First-principles data

According to HISS, HfW in Fd-3m has a volume of 18.2 Å³ per atom.
According to r2SCAN meta-GGA, trigonal InAlSb2 in #156 has a lowest optical phonon at the zone centre (negative if imaginary) of 40.19 cm⁻¹, a mean lattice thermal conductivity at 300 K of 16.73 W/(m K), a lattice thermal conductivity across the c axis at 300 K of 18.39 W/(m K), a lattice thermal conductivity along the c axis at 300 K of 13.41 W/(m K) and a mean lattice thermal conductivity at 300 K with a single isotope of each element of 16.93 W/(m K).
At the DFT (PBEsol) level, tetragonal SrZrAu2 in #123 shows a lowest optical phonon at the zone centre (negative if imaginary) of 64.87 cm⁻¹.
At the PET-OMat-S (machine-learned potential) level, MgHfPtZn in F-43m shows a shear modulus (Hill average) of 46.03 GPa, a Young's modulus (Hill average) of 122.8 GPa, an elastic constant C11 of 154.7 GPa, an elastic constant C12 of 108.0 GPa, an elastic constant C44 of 72.33 GPa and a Poisson's ratio (Hill average) of 0.334.
At the r2SCAN meta-GGA level, tetragonal Ba2MgSe2Cl2 in #139 (remark: without LO-TO splitting) shows a highest zone-center phonon of 295 cm⁻¹.
At the HISS level, rhombohedral BaIrNiCu in #160 (ε_biax = +1.6% in the (0001) plane, all other strains zero) shows a density of states within about 0.2 eV of the Fermi level of 0.256 states/eV per atom, a mean Fermi velocity of 6.012 10⁵ m/s, an energy relative to the unstrained cell of 9.766 meV/atom and a mean in-plane stress, positive in tension of 4.571 GPa.
According to MACE-MPA-0 (machine-learned potential), tetragonal YTiAl in #129 has a formation energy of -0.24 eV per atom.
According to r2SCAN meta-GGA, monoclinic NaLiAu2Pb2Te4 in #3 (-1% axial strain in the [100] direction) (remark: without LO-TO splitting) has a highest zone-center phonon of 209 cm⁻¹.
According to r2SCAN meta-GGA, trigonal Mg2SrS3 in #164 has an electron effective mass of 0.48 electron masses.
According to rVV10, orthorhombic copper germanate (biaxially strained by +0.5% in the (001) plane) (remark: not the ground state) has a lowest optical phonon at the zone centre (negative if imaginary) of 56.50 cm⁻¹.
At the PET-MAD-S 1.6 (machine-learned potential) level, monoclinic Sn2Y2Cu2As3P in #8 (remark: without LO-TO splitting) shows a highest zone-center phonon of 260 cm⁻¹.
At the rVV10 level, Ge4S7O in Cm shows a volume of 19.6 Å³ per atom.
At the DFT (PBEsol) level, hexagonal Pd2AuZn6 in #189 shows a density of states within about 0.2 eV of the Fermi level of 0.301 states/eV per atom.
At the r2SCAN meta-GGA level, cubic Rh3Ir in #221 (-1.5% axial strain in the [001] direction) shows a computed band gap of 0.00 eV.
According to HSE06 hybrid DFT, tetragonal Mg4Cu3Ga in #123 has a volume of 16.6 Å³ per atom.
At the HSE06 hybrid DFT level, tetragonal Sc2CuAl in #123 shows a volume of 18.5 Å³ per atom.
At the r2SCAN meta-GGA level, trigonal Na2Mg2Si2O7 in #162 shows an electron effective mass of 0.44 electron masses.
According to r2SCAN meta-GGA, tetragonal CdHg2Te3 in #119 (remark: without LO-TO splitting) has a highest zone-center phonon of 142 cm⁻¹.
At the PET-OMat-S (machine-learned potential) level, Mg3ZnSe3Te in Pm shows a volume of 27.7 Å³ per atom.
At the r2SCAN meta-GGA level, cubic CaAu2In in #225 shows an elastic constant C44 of 20.63 GPa, a Poisson's ratio (Hill average) of 0.388, a longitudinal speed of sound in a polycrystal of 2.983 km/s, a transverse speed of sound in a polycrystal of 1.278 km/s and an elastic Debye temperature of 155.0 K.
According to vdW-DF, tetragonal Sc3CuNi2 in #123 has a volume of 16.5 Å³ per atom.
According to PET-OMAD-S (machine-learned potential), cubic PdAl2 in #225 has a shear modulus (Hill average) of 44.62 GPa, a Young's modulus (Hill average) of 119.3 GPa, an elastic constant C11 of 170.7 GPa, an elastic constant C12 of 97.45 GPa, an elastic constant C44 of 50.93 GPa and a Poisson's ratio (Hill average) of 0.337.
At the DFT (PBEsol) level, baddeleyite-type TaNO (ε_biax = +2% in the (001) plane, all other strains zero) shows an energy relative to the unstrained cell of 17.47 meV/atom and a mean in-plane stress, positive in tension of 12.59 GPa.
At the DFT-LDA level, γ-magnesium orthogermanate (remark: doubtful: it includes the strain energy of another functional's geometry) shows a formation energy of -2.72 eV per atom.